Formula, Case, Functional, Remark, Result
amorphous HfO₂ with 6.7 OH/nm² after O-H* + Ru(cymene)(chd) → O-Ru(cymene)(chd·H)*, "reaction Ru(cymene)(chd·H)* + H2 → RuH(cymene)(chd·H)* + H* (with that H on an atom that held the fragment), 1.19 nm² slab cell, gas phase at 10 Pa", transition-state theory on rev-vdW-DF2//r2SCAN+rVV10, "not checked against measurements; a by-product's leaving isn't counted; a lower path may exist; a product has no bond to the surface, and might desorb; one patch of a glass that a learned potential made; other bonds change too; with estimated vibrations", "log10 of the net rate per site in s⁻¹ at 150 °C, ignoring competing reactions -12.9; log10 of the net rate per site in s⁻¹ at 250 °C, ignoring competing reactions -9.7; log10 of the net rate per site in s⁻¹ at 350 °C, ignoring competing reactions -7.5; log10 of the net rate per site in s⁻¹ at 450 °C, ignoring competing reactions -6.7"
α-cristobalite SiO₂(101) with a surface NH₂ density of 4.9 nm⁻², "reaction Ru(tmm)(CO)3 → Ru(tmm)(CO)2* + CO (Ru(tmm)(CO)3 = tricarbonyl(trimethylenemethane)ruthenium), cell footprint 1.63 nm²", r2SCAN+rVV10, "the slab has a lower form; the surface is metastable, as it has a lower form", Bader charge on the reacting N atom in the transition state -1.56 e; Bader charge on the reacting Ru atom in the transition state 0.89 e; Bader charge on the reacting C atom in the transition state 1.12 e
amorphous Al2O3 with 7.2 OH per nm², "reaction O-H* + MoO2Cl2 → O-MoO2Cl* + HCl at a full inhibitor layer of octylphosphonic acid (bound by OctPO3H2 → OctPO3H2*; 4.5 per nm²), less one molecule per cell,, 1.11 nm² cell", HSE06-D3(BJ)//r2SCAN+rVV10, not checked against measurements; one patch of a glass that a learned potential made; the reference layer relaxed to a lower form; the slab has a lower form, net reaction energy with reactants and products at infinite separation 0.22 eV
bare TiN(100), "reaction [C5H7O2]* + Mo(C6H6)2 → [C5H7O2]Mo(C6H6)* + C6H6 at a full inhibitor layer of acetylacetone (enol) (bound by Hacac → C5H7O2* + ½ H2; 3.4 per nm²), less one molecule per cell,, 1.78 nm² cell, gas at 10 Pa", transition-state theory on r2SCAN+rVV10, not checked against measurements; a structure isn't fully relaxed; its electronic state is in doubt; the top may be a constrained point on the way into the layer; with estimated vibrations, "log10 of the net rate per site in s⁻¹ at 150 °C, ignoring competing reactions -9.7; log10 of the net rate per site in s⁻¹ at 250 °C, ignoring competing reactions -7.8; log10 of the net rate per site in s⁻¹ at 350 °C, ignoring competing reactions -6.5"